First-principles data

We ran PBEsol on the (010) facet of Cu$_3$Ag$_7$ (Amm2) (film thickness 6.0 Å) and found that its surface energy is 1.24 J/m².